Calculated properties

| Compound | Case | Functional | Remark | Standard deviation of the full EPR spectrum due to In, Ga and H hyperfine splittings [mT] | Standard deviation of the full EPR spectrum due to In, Ga and H hyperfine splittings excluding the largest-contributing nucleus [mT] | Spin participation number divided by the number of atoms in the cell (N ≈ 170) |
|---|---|---|---|---|---|---|
| a-InGaZnO4 cooled at a rate of 270 × 10¹² K/s | O vacancy holding one H (charge 0; as H on metal; the missing O was bonded to 1 In, 1 Ga and 1 Zn; nearest metals Zn at 1.7 Å, In at 2.1 Å, Ga at 2.5 Å, Zn at 3.2 Å and Zn at 3.5 Å) | LAK on r2SCAN geometries | not checked against measurements; a learned potential made the glass; this form is never the stable one in HSE06 | 103.3 | 8.6 | 0.046 |